{"formula": "SiHOC(CF₃)(CHC(CF₃)(O))* → hfac* + SiH* on Rh(100)", "case": "hfac: hexafluoroacetylacetonate", "xc": "rev-vdW-DF2", "TS O···Si distance (bond cleavage) [angstrom]": 1.80, "ν_imag of the transition state (magnitude, slab frozen) [cm^-1]": 72, "net Bader charge of the adsorbate at the transition state [e]": -0.26, "change in forward activation energy on including zero-point energy [eV]": -0.01}
{"formula": "SiH3SiH2 adsorbed on Co/Si-terminated CoSi(100) precovered with 1.9 (EtCp) per nm²", "case": "1.56 nm² cell", "xc": "optB88-vdW//rev-vdW-DF2", "remark": "the same calculation in rev-vdW-DF2 missed its lab check on clean surfaces", "formation energy (reference species: SiH₄(g), H₂(g)) [eV]": -2.17}